Relaxed structures from a DFT study of SiMe3Cl adsorbed on bare TiC(100)

They can include metastable forms and reference structures, such as a clean host or a free molecule. Learned potentials proposed many of the starting structures, and made any amorphous part.

A slab (55 C, 1 Cl, 9 H, 1 Si and 52 Ti atoms), relaxed in rev-vdW-DF2 with the first 52 atoms held:
118
Lattice="11.0101 0 0 0 11.0101 0 0 0 27.986" pbc="T T F"
C 0 0 4.998
Ti 2.117 0.424 4.998
C 4.235 0.847 4.998
Ti 6.352 1.27 4.998
C 8.469 1.694 4.998
Ti 10.587 2.117 4.998
C 1.694 2.541 4.998
Ti 3.811 2.965 4.998
C 5.928 3.387 4.998
Ti 8.046 3.811 4.998
C 10.163 4.235 4.998
Ti 1.27 4.658 4.998
C 3.387 5.082 4.998
Ti 5.505 5.505 4.998
C 7.622 5.928 4.998
Ti 9.74 6.352 4.998
C 0.847 6.776 4.998
Ti 2.965 7.199 4.998
C 5.082 7.622 4.998
Ti 7.199 8.046 4.998
C 9.316 8.469 4.998
Ti 0.424 8.893 4.998
C 2.541 9.316 4.998
Ti 4.658 9.74 4.998
C 6.776 10.163 4.998
Ti 8.893 10.587 4.998
Ti 0 0 7.156
C 2.117 0.424 7.156
Ti 4.235 0.847 7.156
C 6.352 1.27 7.156
Ti 8.469 1.694 7.156
C 10.587 2.117 7.156
Ti 1.694 2.541 7.156
C 3.811 2.965 7.156
Ti 5.928 3.387 7.156
C 8.046 3.811 7.156
Ti 10.163 4.235 7.156
C 1.27 4.658 7.156
Ti 3.387 5.082 7.156
C 5.505 5.505 7.156
Ti 7.622 5.928 7.156
C 9.74 6.352 7.156
Ti 0.847 6.776 7.156
C 2.965 7.199 7.156
Ti 5.082 7.622 7.156
C 7.199 8.046 7.156
Ti 9.316 8.469 7.156
C 0.424 8.893 7.156
Ti 2.541 9.316 7.156
C 4.658 9.74 7.156
Ti 6.776 10.163 7.156
C 8.893 10.587 7.156
Ti 0.421 8.889 9.188
Ti 2.109 0.414 9.329
C 4.24 0.848 9.324
Ti 6.35 1.273 9.282
C 8.462 1.698 9.309
Ti 10.58 2.131 9.28
C 1.691 2.547 9.323
Ti 3.811 2.962 9.29
C 5.928 3.391 9.305
Ti 8.04 3.815 9.278
C 10.162 4.232 9.312
Ti 1.274 4.644 9.282
C 3.391 5.081 9.31
Ti 5.509 5.504 9.276
C 7.624 5.928 9.306
Ti 9.742 6.358 9.301
C 0.845 6.785 9.346
Ti 2.962 7.196 9.3
C 5.091 7.621 9.31
Ti 7.193 8.043 9.275
C 9.33 8.473 9.344
Ti 4.673 9.739 9.279
C 6.774 10.165 9.315
Ti 8.896 10.586 9.303
C 2.534 9.302 9.359
C 11.003 11.001 9.36
Ti 10.892 0.15 11.448
C 2.103 0.371 11.436
Ti 4.303 0.885 11.399
Ti 8.427 1.722 11.377
Ti 1.697 2.615 11.417
Ti 5.932 3.405 11.375
Ti 10.129 4.235 11.377
Ti 3.425 5.081 11.375
Ti 7.618 5.91 11.376
Ti 0.865 6.639 11.418
Ti 5.118 7.595 11.377
Ti 9.187 8.437 11.416
Ti 2.716 9.252 11.44
Ti 6.774 10.175 11.382
C 6.346 1.275 11.497
C 10.556 2.129 11.505
C 3.832 3 11.494
C 8.041 3.822 11.496
C 1.268 4.673 11.5
C 5.513 5.508 11.498
C 9.738 6.349 11.508
C 2.987 7.197 11.504
C 7.22 8.047 11.503
C 4.67 9.723 11.509
C 8.883 10.601 11.508
C 2.195 0.713 12.714
Cl 0.428 8.89 12.7
H 4.85 1.56 14.374
H 2.358 3.499 14.383
Si 2.411 1 14.532
H 0.729 2.845 14.689
H 4.612 10.84 14.726
C 4.238 0.842 14.944
C 1.796 2.729 14.933
H 1.768 9.724 15.341
H 0.348 10.797 15.276
C 1.421 10.752 15.517
H 4.398 1.044 16.016
H 1.922 2.925 16.01
H 1.534 10.969 16.592

A slab (55 C, 1 Cl, 9 H, 1 Si and 52 Ti atoms), relaxed in vdW-DF2 with the first 52 atoms held:
118
Lattice="11.2415 0 0 0 11.2415 0 0 0 28.574" pbc="T T F"
C 0 0 5.103
Ti 2.161 0.433 5.103
C 4.324 0.864 5.103
Ti 6.485 1.297 5.103
C 8.647 1.73 5.103
Ti 10.809 2.161 5.103
C 1.73 2.594 5.103
Ti 3.891 3.027 5.103
C 6.053 3.459 5.103
Ti 8.215 3.891 5.103
C 10.376 4.324 5.103
Ti 1.297 4.755 5.103
C 3.459 5.188 5.103
Ti 5.621 5.621 5.103
C 7.782 6.053 5.103
Ti 9.945 6.485 5.103
C 0.864 6.918 5.103
Ti 3.027 7.351 5.103
C 5.188 7.782 5.103
Ti 7.351 8.215 5.103
C 9.512 8.647 5.103
Ti 0.433 9.079 5.103
C 2.594 9.512 5.103
Ti 4.755 9.945 5.103
C 6.918 10.376 5.103
Ti 9.079 10.809 5.103
Ti 0 0 7.307
C 2.161 0.433 7.307
Ti 4.324 0.864 7.307
C 6.485 1.297 7.307
Ti 8.647 1.73 7.307
C 10.809 2.161 7.307
Ti 1.73 2.594 7.307
C 3.891 3.027 7.307
Ti 6.053 3.459 7.307
C 8.215 3.891 7.307
Ti 10.376 4.324 7.307
C 1.297 4.755 7.307
Ti 3.459 5.188 7.307
C 5.621 5.621 7.307
Ti 7.782 6.053 7.307
C 9.945 6.485 7.307
Ti 0.864 6.918 7.307
C 3.027 7.351 7.307
Ti 5.188 7.782 7.307
C 7.351 8.215 7.307
Ti 9.512 8.647 7.307
C 0.433 9.079 7.307
Ti 2.594 9.512 7.307
C 4.755 9.945 7.307
Ti 6.918 10.376 7.307
C 9.079 10.809 7.307
Ti 0.431 9.076 9.361
Ti 2.149 0.424 9.536
C 4.326 0.867 9.531
Ti 6.49 1.303 9.461
C 8.634 1.735 9.503
Ti 10.803 2.179 9.47
C 1.725 2.601 9.521
Ti 3.89 3.025 9.476
C 6.054 3.464 9.496
Ti 8.207 3.897 9.46
C 10.374 4.32 9.51
Ti 1.301 4.739 9.466
C 3.463 5.189 9.507
Ti 5.627 5.619 9.458
C 7.784 6.052 9.501
Ti 9.95 6.495 9.497
Ti 3.023 7.342 9.49
C 5.203 7.78 9.507
Ti 7.343 8.21 9.458
Ti 4.774 9.944 9.468
C 6.915 10.377 9.513
Ti 9.083 10.806 9.496
C 0.862 6.929 9.554
C 9.53 8.65 9.551
C 2.582 9.497 9.572
C 11.238 11.228 9.579
Ti 4.428 0.922 11.619
Ti 8.586 1.771 11.602
Ti 6.054 3.485 11.599
Ti 10.324 4.322 11.606
Ti 3.513 5.185 11.602
Ti 7.778 6.023 11.603
Ti 5.239 7.74 11.606
Ti 6.912 10.391 11.61
Ti 11.068 0.182 11.694
C 6.472 1.302 11.726
C 10.755 2.179 11.737
Ti 1.732 2.704 11.652
C 3.915 3.065 11.72
C 8.206 3.903 11.724
C 1.296 4.771 11.741
C 5.631 5.624 11.727
C 9.943 6.484 11.74
Ti 0.885 6.747 11.662
C 3.056 7.344 11.736
C 7.371 8.215 11.735
Ti 9.349 8.602 11.659
Ti 2.81 9.407 11.676
C 4.766 9.926 11.748
C 9.065 10.824 11.744
C 2.159 0.368 11.784
C 2.111 0.844 13.006
Cl 0.451 9.074 13.006
Si 2.153 0.906 14.879
H 3.894 2.704 15.029
H 2.275 3.404 15.046
H 10.979 1.533 15.106
H 4.244 10.776 15.121
H 2.809 9.752 15.25
H 11.178 11.024 15.283
C 2.88 2.568 15.411
C 0.379 0.752 15.524
C 3.228 10.725 15.523
H 2.913 2.629 16.503
H 0.374 0.859 16.613
H 3.295 10.765 16.615

A slab (52 C and 52 Ti atoms), relaxed in r2SCAN+rVV10 with the first 52 atoms held:
104
Lattice="11.0156 0 0 0 11.0156 0 0 0 24" pbc="T T F"
C 0 0 5
Ti 2.118 0.424 5
C 4.237 0.847 5
Ti 6.355 1.271 5
C 8.473 1.695 5
Ti 10.592 2.118 5
C 1.695 2.542 5
Ti 3.813 2.966 5
C 5.931 3.389 5
Ti 8.05 3.813 5
C 10.168 4.237 5
Ti 1.271 4.66 5
C 3.389 5.084 5
Ti 5.508 5.508 5
C 7.626 5.931 5
Ti 9.745 6.355 5
C 0.847 6.779 5
Ti 2.966 7.203 5
C 5.084 7.626 5
Ti 7.203 8.05 5
C 9.321 8.473 5
Ti 0.424 8.897 5
C 2.542 9.321 5
Ti 4.66 9.745 5
C 6.779 10.168 5
Ti 8.897 10.592 5
Ti 0 0 7.16
C 2.118 0.424 7.16
Ti 4.237 0.847 7.16
C 6.355 1.271 7.16
Ti 8.473 1.695 7.16
C 10.592 2.118 7.16
Ti 1.695 2.542 7.16
C 3.813 2.966 7.16
Ti 5.931 3.389 7.16
C 8.05 3.813 7.16
Ti 10.168 4.237 7.16
C 1.271 4.66 7.16
Ti 3.389 5.084 7.16
C 5.508 5.508 7.16
Ti 7.626 5.931 7.16
C 9.745 6.355 7.16
Ti 0.847 6.779 7.16
C 2.966 7.203 7.16
Ti 5.084 7.626 7.16
C 7.203 8.05 7.16
Ti 9.321 8.473 7.16
C 0.424 8.897 7.16
Ti 2.542 9.321 7.16
C 4.66 9.745 7.16
Ti 6.779 10.168 7.16
C 8.897 10.592 7.16
Ti 0.425 8.898 9.223
Ti 2.108 0.407 9.303
C 4.237 0.847 9.337
Ti 6.36 1.274 9.28
C 8.468 1.697 9.318
Ti 10.581 2.134 9.284
C 1.695 2.543 9.338
Ti 3.815 2.963 9.293
C 5.929 3.39 9.312
Ti 8.045 3.822 9.284
C 10.163 4.24 9.317
Ti 1.273 4.656 9.275
C 3.394 5.083 9.317
Ti 5.508 5.502 9.283
C 7.629 5.929 9.315
Ti 9.75 6.367 9.306
C 0.85 6.782 9.341
Ti 2.963 7.199 9.302
C 5.088 7.621 9.317
Ti 7.196 8.045 9.276
C 9.326 8.477 9.339
Ti 4.675 9.745 9.286
C 6.78 10.169 9.316
Ti 8.899 10.587 9.303
C 2.53 9.323 9.362
C 0.009 11.007 9.358
Ti 4.323 0.874 11.399
Ti 8.421 1.732 11.384
Ti 1.688 2.629 11.389
Ti 5.931 3.4 11.386
Ti 10.132 4.235 11.388
Ti 3.429 5.07 11.392
Ti 7.614 5.905 11.386
Ti 0.88 6.624 11.409
Ti 5.131 7.584 11.383
Ti 9.168 8.443 11.41
Ti 6.774 10.179 11.388
Ti 10.856 0.171 11.465
C 6.347 1.277 11.494
C 10.563 2.149 11.5
C 3.811 2.96 11.513
C 8.045 3.825 11.496
C 1.27 4.669 11.484
C 5.516 5.503 11.495
C 9.776 6.396 11.542
C 7.22 8.044 11.489
Ti 2.758 9.222 11.468
C 4.692 9.726 11.499
C 8.888 10.582 11.547
C 2.108 0.442 11.646
C 2.965 7.18 11.553
C 1.578 10.6 12.498
